Calculated properties

* non-crystalline InGaZnO4, O atom (neighbours Ga at 1.92 Å (which has 4 O), In at 2.12 Å (5 O), Zn at 2.19 Å (4 O), In at 2.29 Å (4 O); 2.54 Å from the defect) at an O vacancy holding one H (charge -1; as H on metal; the missing O was bonded to 3 In and 1 Zn; nearest metals In at 1.7 Å, Zn at 1.7 Å, In at 2.1 Å, In at 2.5 Å and Ga at 3.6 Å): LAK on r2SCAN geometries (remark: such values missed their lab check; a learned potential made the glass; it may ionize in a larger cell; metals trap two of the electrons, and in HSE06 such forms are almost never as stable as charge +1) electric quadrupole coupling constant C_Q of the O-17 nucleus 2.79 MHz, ηQ 0.59
* amorphous In-Zn-O with In:Zn = 2:1, O atom (bonded to 3 In and 1 Zn at 1.91 to 2.33 Å), defect-free, quenched sample 6: LAK on r2SCAN geometries (remark: such values missed their lab check; a learned potential made the glass) electric quadrupole coupling constant C_Q of the O-17 nucleus 2.69 MHz